At the r²SCAN+rVV10 level, the (011) surface of Tl5SrTiVS8 (space group P21) shows a surface energy of 0.32 J/m2.
At the r²SCAN+rVV10 level, the (110) zinc-blende GaP surface shows a surface energy of 1.06 J/m2. Measurements on the (110) surface of GaP (F-43m) find a surface energy of 1.9 J/m² (zinc-blende, (110) face).
According to r2SCAN, the (001) monoclinic Co2Al9 surface (space group P21/c) (no spin) has a surface energy of 1.61 J/m2.
At the r²SCAN+rVV10 level, the (101) orthorhombic MgSnAsP surface (space group I212121) shows a surface energy of 0.90 J/m2.
At the r2SCAN level, the (111) orthorhombic Bi2BeO4 surface (space group Fddd) shows a surface energy of 0.01 J/m2.
According to r2SCAN, the (100) surface of ScNbO4 (space group I41md) has a surface energy of 0.74 J/m2.
According to PBEsol, the (010) orthorhombic HoScMg surface (space group Pnma) has a surface energy of 1.08 J/m2.
According to r2SCAN, the (01-12) rhombohedral Sn6ON7 surface (space group R3m) has a surface energy of 0.92 J/m2.
At the r2SCAN level, the (01-18) rhombohedral Cd2TeS surface (space group R3m) shows a surface energy of 0.28 J/m2.
According to r²SCAN+rVV10, the (0001) surface of hexagonal Li2O2 (space group P63/mmc) has a surface energy of 1.12 J/m2.
At the r2SCAN level, the (001) orthorhombic SrCuP3 surface (space group P212121) shows a surface energy of 0.60 J/m2.
At the r²SCAN+rVV10 level, the (331) cubic BAs surface (space group F-43m) (remark: may be polar) shows a surface energy of 2.11 J/m2.
At the r2SCAN level, the (101) monoclinic Sc2SnS5 surface (space group C2/m) shows a surface energy of 0.37 J/m2.
According to r2SCAN, the (100) surface of Na2W2O5N (space group P4/mmm) has a surface energy of 1.18 J/m2.
According to r2SCAN, the (0001) hexagonal VRuSi surface (space group P63/mmc) (remark: perhaps lowered by a distortion) has a surface energy of 1.56 J/m2.
According to PBEsol, the (110) monoclinic AgO surface (space group C2/c) has a surface energy of 0.68 J/m2.